Mg2HgZnSeTe3 in Amm2
functional: hybrid DFT (HSE06)
energy relative to the Pmm2 ordering: -20.72 meV per atom